According to AM05, cubic TiMnCo4 intermetallic in F-43m (-1.5% biaxial strain in the (001) plane) has a magnetic moment of 1.22 μ_B/atom. At the r2SCAN-L level, monoclinic Ag4SiGeSe2Te4 in Cm (remark: doubtful: it includes the strain energy of another functional's geometry) shows a formation energy of -0.12 eV per atom. At the DFT-PBEsol level, orthorhombic barium ruthenium nitride BaRuN3 in Cmcm shows a formation energy of -0.37 eV per atom. At the PET-OMat-S (machine-learned potential) level, trigonal hafnium platinum nickel silicide Hf3Pt2NiSi3 in P3m1 shows a bulk elastic modulus of 147 GPa. At the PBEsol+DMFT level, tetragonal Pt4CoNi5 intermetallic in P4/mmm shows a largest long-lived d-shell local moment in the paramagnetic state of 1.514 μ_B, a largest equal-time local magnetic moment of any d shell of 1.845 μ_B and a mass enhancement m*/m of 2.454. According to DFT-PBEsol, monoclinic silver gold germanide AgAu3Ge in C2/c has a mean distance between the germanium site and the 12 closest atoms of 2.891 angstrom. At the DD-r2SCANH level, triclinic AsOI in P-1 shows a calculated band-gap energy of 2.74 eV. According to DFT-r2SCAN, tetragonal LaCu4Sn2 intermetallic in I4/mcm has a cell volume per atom of 18.2 Å³ per atom. According to WC, tetragonal Sc5Sb4Se in I4/m has a cell volume per atom of 23.7 Å³ per atom. At the DFT-PBEsol level, monoclinic calcium magnesium sulfide CaMg2S3 in C2/c shows a longitudinal wave velocity of the polycrystalline aggregate of 7.035 km/s, a transverse acoustic velocity v_T in polycrystalline form of 4.168 km/s and a Debye temperature from elastic constants of 514.2 K. At the rigid-ion Morse (force field) level, ZnO in P3m1 (-2.4% uniaxial strain along [11-20]) shows a ΔE vs. the undeformed cell of 2.382 meV atom⁻¹ and a tension-positive uniaxial stress of -2.778 GPa. According to optB86b-vdW, rhombohedral BaCu2Ga intermetallic in R-3m has a near-Fermi-level density of states (DOS, window half-width ≈ 0.2 eV) of 0.540 states/eV per atom and a mean Fermi speed of 5.479 10⁵ m/s.